At the r²SCAN level, RbDyS2O8 (Pnna) shows a mean atoms-in-molecules (AIM) charge on Rb of 0.92 e, a mean atoms-in-molecules (AIM) charge on Dy of 2.34 e, a mean atoms-in-molecules (AIM) charge on S of 4.08 e and a mean atoms-in-molecules (AIM) charge on O of -1.43 e.

At the r²SCAN level, Sc3Ir2Zn3 (P-62m) shows a mean atoms-in-molecules (AIM) charge on Sc of 1.58 e, a mean atoms-in-molecules (AIM) charge on Ir of -1.92 e and a mean atoms-in-molecules (AIM) charge on Zn of -0.30 e.

At the r2SCAN+rVV10 level, C6H4BrNO2Pb (C2/c) shows a mean atoms-in-molecules (AIM) charge on N of -1.34 e, a mean atoms-in-molecules (AIM) charge on H of 0.12 e, a mean atoms-in-molecules (AIM) charge on Pb of 1.33 e, a mean atoms-in-molecules (AIM) charge on C of 0.45 e, a mean atoms-in-molecules (AIM) charge on O of -1.27 e and a mean atoms-in-molecules (AIM) charge on Br of -0.63 e.

At the r²SCAN level, W3Rh5 (Amm2) shows a mean atoms-in-molecules (AIM) charge on W of 0.81 e and a mean atoms-in-molecules (AIM) charge on Rh of -0.49 e.

At the r2SCAN+rVV10 level, C15H12S8 (P21/c) shows a mean atoms-in-molecules (AIM) charge on C of -0.21 e, a mean atoms-in-molecules (AIM) charge on H of 0.04 e and a mean atoms-in-molecules (AIM) charge on S of 0.33 e.

At the r²SCAN level, PtPd8Sb2 (C2/m) shows a mean atoms-in-molecules (AIM) charge on Pd of -0.13 e, a mean atoms-in-molecules (AIM) charge on Pt of -0.30 e and a mean atoms-in-molecules (AIM) charge on Sb of 0.69 e.

According to r²SCAN, SnCu2Y2Ge (P3m1) has a mean atoms-in-molecules (AIM) charge on Y of 1.66 e, a mean atoms-in-molecules (AIM) charge on Cu of -0.57 e, a mean atoms-in-molecules (AIM) charge on Sn of -1.00 e and a mean atoms-in-molecules (AIM) charge on Ge of -1.18 e.

According to r2SCAN+U+rVV10, vivianite-type Ni3(PO4)2·8H2O has a mean atoms-in-molecules (AIM) charge on Ni of 1.40 e, a mean atoms-in-molecules (AIM) charge on H of 0.64 e, a mean atoms-in-molecules (AIM) charge on P of 3.86 e and a mean atoms-in-molecules (AIM) charge on O of -1.38 e.

At the r²SCAN level, Y3NaSiS7 (P63) shows a mean atoms-in-molecules (AIM) charge on Na of 0.81 e, a mean atoms-in-molecules (AIM) charge on Y of 2.06 e, a mean atoms-in-molecules (AIM) charge on Si of 2.71 e and a mean atoms-in-molecules (AIM) charge on S of -1.38 e.

At the r²SCAN level, Sr2H3B5O11 (C2) shows a mean atoms-in-molecules (AIM) charge on Sr of 1.69 e, a mean atoms-in-molecules (AIM) charge on H of 0.60 e, a mean atoms-in-molecules (AIM) charge on B of 2.43 e and a mean atoms-in-molecules (AIM) charge on O of -1.57 e.

According to r²SCAN, Ru4Zr3Y (R-3m) has a mean atoms-in-molecules (AIM) charge on Y of 1.54 e, a mean atoms-in-molecules (AIM) charge on Zr of 1.55 e and a mean atoms-in-molecules (AIM) charge on Ru of -1.54 e.

At the r²SCAN level, MgPt12B4 (Im-3) shows a mean atoms-in-molecules (AIM) charge on Mg of 1.67 e, a mean atoms-in-molecules (AIM) charge on Pt of -0.30 e and a mean atoms-in-molecules (AIM) charge on B of 0.48 e.